DFT results

At the DFT-HSE06 level, Li3FeSe2I2 (space group P-4m2) shows a computed least direct gap of 2.16 eV and a density of 3.75 g/cm³. According to r²SCAN+U, CrTiO₄ (space group Pmmm) has a density of 4.52 g/cm³, an energy above competing phases of 45 meV/atom and a states at Fermi level of 0.23 per eV per atom. According to r²SCAN+D4, ordered Bi₂Te₁.₅Se₁.₅ (space group R3m) has a net moment of 0.0 μB per atom. According to r²SCAN+rVV10, Na₂BeF₄ (space group I-42m) has a computed band gap of 7.2 eV. At the DFT-r2SCAN level, CuNI (space group Pnnm) shows a volume of 25 Å³ per atom. According to rev-vdW-DF2, KTlO₂ (space group R-3m) has an energy of formation of -1.2 eV per atom. According to DFT-r2SCAN, NaCu₂SbS₄ (space group I-42m) has an energy of formation of -0.5 eV per atom. At the DFT-r2SCAN level, V₂FeP₃ (space group R-3c) shows an energy of formation of -0.6 eV per atom. According to DFT-HSE06, Rb₃As₂Br₉ (space group P-3m1) has a computed least direct gap of 2.45 eV. At the DFT-HSE06 level, HfZr₂O₅Te (space group P-3m1) shows a computed band gap of 0.6 eV. At the DFT-r2SCAN level, KClO₄ (space group P2₁/m) shows a density of 2.53 g/cm³, an energy above competing phases of 39 meV/atom and a cohesive energy of 2.98 eV/atom. In experiments on KClO4 (Pnma), the density is 2520 kg/m³, or 2.52 g/cm³ (298 K). At the DFT-r2SCAN level, Ba3In2UO9 (space group P-3m1) shows a computed band gap of 1.7 eV. At the DFT-r2SCAN level, K₂CuPdF₆ (space group I4/mmm) shows a net moment of 0.0 μB per atom. At the PBE0 level, RbKMg2F6 (space group P4/mmm) shows a computed least direct gap of 10.46 eV, a density of 3.61 g/cm³ and an energy above competing phases of 1 meV/atom. At the r²SCAN+rVV10 level, Na₅AuAs₂ (space group R-3m) shows a computed band gap of 0.6 eV. At the DFT-r2SCAN level, K₃YIr₂O₉ (space group P-3m1) shows a density of 6.17 g/cm³, an energy above competing phases of 39 meV/atom and a cohesive energy of 4.75 eV/atom. According to r²SCAN+U, BeMnF4 (space group I41/amd) has a volume of 11 Å³ per atom. At the DFT-r2SCAN level, Mg₃WN₄ (space group Cmcm) shows a density of 4.85 g/cm³ and a cohesive energy of 5.07 eV/atom. According to DFT-r2SCAN, SrVMnB₆ (space group Imm2) (no spin) has a volume of 10 Å³ per atom. According to DD-RSH-CAM with spin-orbit coupling, BaAl4S7 (space group Cmm2) has a computed band gap of 4.2 eV. According to DFT-r2SCAN, KSn₂IrS₆ (space group P-31m) has a net moment of 0.0 μB per atom. According to PBE0, LiMgF3 (space group R-3) has a volume of 10 Å³ per atom. According to DFT-r2SCAN, KCu₄S₄ (space group Imm2) has a density of 4.25 g/cm³, an energy above competing phases of 65 meV/atom, a cohesive energy of 3.59 eV/atom and a states at Fermi level of 0.74 per eV per atom. At the r²SCAN+U level, CaYV₂O₆ (space group P1) shows an energy of formation of -3.1 eV per atom.